Computed values

HISS run on Ga_Al near the a-Al2O3/a-InGaZnO4 interface, d = 0.5 Å from interface 1 into a-Al2O3, local coordination 4 × O (remark: one site in one model; shallow levels aren't counted) finished: stable charge q between the valence and conduction band edges of a-InGaZnO4 = 0.00 e